DFT results

The (20-1) surface of SrMg3Ga2 (C2/m) was studied in r²SCAN, where its surface energy equals 0.75 J/m².

Zr5Se4(210) surface (I4/m, no. 87) was studied in r²SCAN, where its surface energy equals 0.72 J/m².

CuMgInTe3(110) surface (I-42d, no. 122) was studied in r²SCAN+rVV10, where its surface energy equals 0.46 J/m².

Within r²SCAN+rVV10, Rb2TaNiS4(201) surface (C2/c, no. 15) is found to have a surface energy of 0.29 J/m².